Calculated properties

[r²SCAN] polar orthorhombic HfO2 (space group Pca2_1) with 3.12% of the cations replaced by La and 3.12% by P, σ = 0, one Hf30LaPO64 SQS supercell, coherent polarization reversal with polar/spacer layer exchange (remark: not checked against measurements; another path to the same state is lower): polarization switching barrier = 59.8 meV per formula unit
[HSE06] zircon-type HfSiO4, complex formed by Si-site Al and Si-site P (AlSi–PSi), charge -1, spin 1/2, about C1 symmetry, nucleus: O with 1 P at 1.60 Å and 2 Hf at 2.20 to 2.33 Å, 1.6 Å from the atom with the most spin (remark: this charge is never the stable one): ¹⁷O HFC principal value A_ii (lowest in magnitude) = -17.4 MHz, ¹⁷O HFC principal value A_ii (second largest in magnitude) = -17.8 MHz, ¹⁷O HFC principal value A_ii (greatest in magnitude) = -31.4 MHz, core-polarization contribution to the ¹⁷O isotropic hyperfine coupling constant = 2.88 MHz